## Cd3O2(SO4) in P-1, no. 2
r2SCAN meta-GGA results
mean Bader basin volume V_Bader of Cd: 16.3 Å^3
mean Bader basin volume V_Bader of S: 3.6 Å^3
mean Bader basin volume V_Bader of O: 14.6 Å^3

## TaZnAl4 in Pmmm, no. 47
r2SCAN meta-GGA results
reflectivity for light of wavelength 450 nm: 65 %
reflectivity for light of wavelength 550 nm: 65 %
reflectivity for light of wavelength 633 nm: 60 %
reflectivity for light of wavelength 650 nm: 60 %